Simulation summary

Ta-O bond breaking by acid hydrolysis (H3O⁺, aqueous) in the TaO(OH)2-OTaO(OH)2 cluster model of Ta2O5, 1 further explicit water, etchant at 1 mol/L, hydrolysis / r²SCAN-D4/SMD//B3LYP-D4 (remark: this method missed its lab check; rough, as its top isn't a saddle; the metal has fewer neighbors than in many solids, so may react far more easily than its film; the metal may hold too few waters; with so few waters the separated reactants lie too high, so the etchant seems too reactive; ωB97M-V's barriers on metals are below measured ones; forms with a further bridge, which can be much lower, were left out) / Gibbs energy barrier at 25 °C (largest rise from the reactants or any minimum reached first) 53.2 kJ/mol / log10 of the Eyring rate per bond in s⁻¹ (25 °C, 1 mol/L of etchant) 3.5
HF-mediated Ga–O bond scission in the Ga2O3 model cluster GaF2(H2O)-OGa(OH)2(H2O) in water, 3 further explicit waters, etchant at 1 mol/L, a path on which the metal first binds the new group / PBE0-D3(BJ)/SMD//B3LYP-D4 (remark: this method missed its lab check; the metal has fewer neighbors than in many solids, so may react far more easily than its film; the metal may hold too few waters; ωB97M-V's barriers on metals are below measured ones; forms with a further bridge, which can be much lower, were left out) / Gibbs energy barrier at 25 °C (largest rise from the reactants or any minimum reached first) 23.4 kJ/mol / log10 of the Eyring rate per bond in s⁻¹ (25 °C, 1 mol/L of etchant) 8.7
Ge-O bond breaking by acid hydrolysis (H3O⁺, aqueous) in the Ge(OH)3-OGeH3 cluster model of GeO2, 3 further explicit waters, etchant at 1 mol/L, an alternative to the lowest path found, associative path / PBE0-D3(BJ)/SMD//B3LYP-D4 (remark: this method missed its lab check; probably too high, as the hydronium must stay beside the bond) / Gibbs energy barrier at 25 °C (largest rise from the reactants or any minimum reached first) 53.2 kJ/mol
F⁻ attack on a TaO(OH)2-OTaO(OH)2 cluster representing Ta2O5 with Ta–O bond rupture in aqueous medium, 3 further explicit waters, etchant at 1 mol/L, an alternative to the lowest path found, a path on which the metal first binds the new group / ωB97M-V/C-PCM//B3LYP-D4 (remark: this method missed its lab check; the metal has fewer neighbors than in many solids, so may react far more easily than its film; the metal may hold too few waters; ωB97M-V's barriers on metals are below measured ones; forms with a further bridge, which can be much lower, were left out) / Gibbs energy barrier at 25 °C (largest rise from the reactants or any minimum reached first) 71.1 kJ/mol
hydrolysis of Si(NH2)3–N(CH3)SiH3 (a cluster mimicking SiCN) at the Si–N bond promoted by H3PO4(aq), 3 further explicit waters, etchant at 1 mol/L, associative path / ωB97M-V/SMD//B3LYP-D4 (remark: this method missed its lab check; probably overstates the barrier, as another protonated group would leave first; rough, as its top isn't a saddle; B3LYP-D4 and ωB97M-V disagree, so the saddle may be misplaced; ωB97M-V's Si-N barriers are far below those from measured etch rates) / Gibbs energy barrier at 25 °C (largest rise from the reactants or any minimum reached first) 80.2 kJ/mol / log10 of the Eyring rate per bond in s⁻¹ (25 °C, 1 mol/L of etchant) -1.2
Si–Br bond-breaking reaction of SiH3-Br with HF in water, 3 further explicit waters, etchant at 1 mol/L, associative path / PBE0-D3(BJ)/SMD//B3LYP-D4 (remark: this method missed its lab check) / Gibbs energy barrier at 25 °C (largest rise from the reactants or any minimum reached first) 25.8 kJ/mol / log10 of the Eyring rate per bond in s⁻¹ (25 °C, 1 mol/L of etchant) 8.3
SiH(OH)2–OSiH3 + HF2⁻ reaction in water (Si–O cleavage, cluster model of HSQ), 3 further explicit waters, etchant at 1 mol/L, associative path / LC-ωPBE-D3(BJ)/SMD//B3LYP-D4 (remark: this method missed its lab check) / Gibbs energy barrier at 25 °C (largest rise from the reactants or any minimum reached first) 45.1 kJ/mol / log10 of the Eyring rate per bond in s⁻¹ (25 °C, 1 mol/L of etchant) 4.9
aqueous oxidation of the Si-H bond of Si(SiH3)(CH3)(OH)-H (a cluster model of silicon with carbon) by peracetic acid, 3 further explicit waters, etchant at 1 mol/L, an alternative to the lowest path found, one-step oxidation / ωB97M-V/SMD//B3LYP-D4 (remark: this method missed its lab check; probably too high, as this functional overestimates saddles with a long O-O bond) / Gibbs energy barrier at 25 °C (largest rise from the reactants or any minimum reached first) 125.7 kJ/mol
F⁻ attack on a Si(OH)F2-OSiH3 cluster representing SiO2 with Si–O bond rupture in aqueous medium, 3 further explicit waters, etchant at 1 mol/L, an alternative to the lowest path found, associative path / PBE0-D3(BJ)/SMD//B3LYP-D4 (remark: this method missed its lab check; rough, as a constrained structure stands in for a saddle) / Gibbs energy barrier at 25 °C (largest rise from the reactants or any minimum reached first) 69.6 kJ/mol
aqueous cleavage of the Si-N bond of Si(OPO(OH)2)(OH)2-NHSiH3 (a cluster model of nitride in phosphoric acid) by acid hydrolysis with H3O⁺, 3 further explicit waters, etchant at 1 mol/L, associative path / PBE0-D3(BJ)/SMD//B3LYP-D4 (remark: this method missed its lab check; ωB97M-V's Si-N barriers are far below those from measured etch rates) / Gibbs energy barrier at 25 °C (largest rise from the reactants or any minimum reached first) 20.8 kJ/mol / log10 of the Eyring rate per bond in s⁻¹ (25 °C, 1 mol/L of etchant) 9.1
H3O⁺-assisted cleavage of the Si–O bond by HF in water for the Si(OSiH3)3-OH cluster model of SiO2, 3 further explicit waters, etchant at 1 mol/L, its parts already together, an alternative to the lowest path found, associative path / ωB97M-V/SMD//B3LYP-D4 (remark: this method missed its lab check) / Gibbs energy barrier at 25 °C (largest rise from the reactants or any minimum reached first) 75.2 kJ/mol
the aqueous cleavage of the Si-Si bond of SiH2(OH)-Si(OH)3 (a cluster model of silicon) by HF2⁻, 3 further explicit waters, etchant at 1 mol/L, associative path / DLPNO-CCSD(T)/CBS//B3LYP-D4 plus ωB97M-V/SMD solvation (remark: this method missed its lab check; B3LYP-D4 and ωB97M-V disagree, so the saddle may be misplaced) / Gibbs energy barrier at 25 °C (largest rise from the reactants or any minimum reached first) 89.7 kJ/mol / log10 of the Eyring rate per bond in s⁻¹ (25 °C, 1 mol/L of etchant) -2.9
hydrolysis of TaO(OH)2–OTaO(OH)2 (a cluster mimicking Ta2O5) at the Ta–O bond promoted by NH3(aq), 3 further explicit waters, etchant at 1 mol/L, hydrolysis / LC-ωPBE-D3(BJ)/SMD//B3LYP-D4 (remark: this method missed its lab check; rough, as its top isn't a saddle; the metal has fewer neighbors than in many solids, so may react far more easily than its film; the metal may hold too few waters; ωB97M-V's barriers on metals are below measured ones; forms with a further bridge, which can be much lower, were left out) / Gibbs energy barrier at 25 °C (largest rise from the reactants or any minimum reached first) 62.5 kJ/mol / log10 of the Eyring rate per bond in s⁻¹ (25 °C, 1 mol/L of etchant) 1.8
the aqueous cleavage of the Si-N bond of SiF3-N(SiH3)2 (a cluster model of silicon nitride) by water (helped by F⁻), 3 further explicit waters, etchant at 1 mol/L, an alternative to the lowest path found, associative path / ωB97M-V/SMD//B3LYP-D4 (remark: this method missed its lab check; ωB97M-V's Si-N barriers are far below those from measured etch rates) / Gibbs energy barrier at 25 °C (largest rise from the reactants or any minimum reached first) 73.8 kJ/mol
corner-site Si–N bond hydrolysis of Si(OH)-NH in the Si4(NH)6 cage (cluster representing silicon nitride, H substituents on the other corners, water as solvent, H3PO4 as promoter), 3 further explicit waters, etchant at 1 mol/L, an alternative to the lowest path found, associative path / r²SCAN-D4/SMD//B3LYP-D4 (remark: this method missed its lab check; ωB97M-V's Si-N barriers are far below those from measured etch rates) / Gibbs energy barrier at 25 °C (largest rise from the reactants or any minimum reached first) 35.6 kJ/mol
the aqueous cleavage of the Si-N bond of Si(CH3)2(NH2)-NHSiH3 (a cluster model of SiCN) by F⁻, 3 further explicit waters, etchant at 1 mol/L, associative path / ωB97M-V/C-PCM//B3LYP-D4 (remark: this method missed its lab check; ωB97M-V's Si-N barriers are far below those from measured etch rates) / Gibbs energy barrier at 25 °C (largest rise from the reactants or any minimum reached first) 98.8 kJ/mol / log10 of the Eyring rate per bond in s⁻¹ (25 °C, 1 mol/L of etchant) -4.5
aqueous cleavage of the Si-H bond of Si(SiH3)(NH2)(OH)-H (a cluster model of silicon with nitrogen) by water, 3 further explicit waters, in pure water, associative path / LC-ωPBE-D3(BJ)/SMD//B3LYP-D4 (remark: this method missed its lab check; probably overstates the barrier, as another protonated group would leave first) / Gibbs energy barrier at 25 °C (largest rise from the reactants or any minimum reached first) 82.5 kJ/mol / log10 of the Eyring rate per bond in s⁻¹ (25 °C, in pure water) -1.7
HF2⁻ attack on Si(OH)3-Cl in water leading to Si–Cl cleavage, 3 further explicit waters, etchant at 1 mol/L, an alternative to the lowest path found, direct path with no adduct / LC-ωPBE-D3(BJ)/SMD//B3LYP-D4 (remark: this method missed its lab check) / Gibbs energy barrier at 25 °C (largest rise from the reactants or any minimum reached first) 43.3 kJ/mol
the aqueous cleavage of the Si-N bond of Si(NHSiH3)2(OH)-NHSiH3 (a cluster model of silicon nitride) by H2PO4⁻, 3 further explicit waters, etchant at 1 mol/L, an alternative to the lowest path found, associative path / ωB97M-V/C-PCM//B3LYP-D4 (remark: this method missed its lab check; ωB97M-V's Si-N barriers are far below those from measured etch rates) / Gibbs energy barrier at 25 °C (largest rise from the reactants or any minimum reached first) 60.8 kJ/mol
aqueous cleavage of the Si-C bond of Si(OH)3-CH2NH2 (a cluster model of a low-k film, as made or after a plasma) by acid hydrolysis with H3O⁺, 3 further explicit waters, etchant at 1 mol/L, an alternative to the lowest path found, associative path / r²SCAN-D4/SMD//B3LYP-D4 (remark: this method missed its lab check) / Gibbs energy barrier at 25 °C (largest rise from the reactants or any minimum reached first) 154.9 kJ/mol
Ge–H bond scission in GeF3-H by F⁻(aq), 3 further explicit waters, etchant at 1 mol/L, associative path / DLPNO-CCSD(T)/CBS//B3LYP-D4 plus ωB97M-V/SMD solvation (remark: this method missed its lab check; ωB97M-V's barriers for Ge and SiGe are far above those from measured etch rates) / Gibbs energy barrier at 25 °C (largest rise from the reactants or any minimum reached first, even off the path) 104.2 kJ/mol / log10 of the Eyring rate per bond in s⁻¹ (25 °C, 1 mol/L of etchant) -5.5
aqueous H2O2/H3O⁺ oxidation of the Ga-As bond in the GaAs model cluster Ga(OH)2(H2O)-AsH2, 3 further explicit waters, etchant at 1 mol/L, its parts already together, multistep oxidation / LC-ωPBE-D3(BJ)/SMD//B3LYP-D4 (remark: this method missed its lab check; B3LYP-D4 and ωB97M-V disagree, so the saddle may be misplaced; the metal has fewer neighbors than in many solids, so may react far more easily than its film; the metal may hold too few waters; ωB97M-V's barriers on metals are below measured ones) / Gibbs energy barrier at 25 °C (largest rise from the reactants or any minimum reached first) 136.4 kJ/mol / log10 of the Eyring rate per bond in s⁻¹ (25 °C, 1 mol/L of preassociated etchant) -11.1
HF-induced Si–O bond scission in Si(CH3)2(OH)–OSiH3 (low-k OSG cluster model) in water, 3 further explicit waters, etchant at 1 mol/L, an alternative to the lowest path found, associative path / PBE0-D3(BJ)/SMD//B3LYP-D4 (remark: this method missed its lab check) / Gibbs energy barrier at 25 °C (largest rise from the reactants or any minimum reached first) 82.9 kJ/mol
Si–O scission (cluster: Si(CH3)2(OH)-OSiH3, model for: low-k OSG, etchant: aq. HF2⁻), 3 further explicit waters, etchant at 1 mol/L, associative path / r²SCAN-D4/SMD//B3LYP-D4 (remark: this method missed its lab check) / Gibbs energy barrier at 25 °C (largest rise from the reactants or any minimum reached first) 67.4 kJ/mol / log10 of the Eyring rate per bond in s⁻¹ (25 °C, 1 mol/L of etchant) 1.0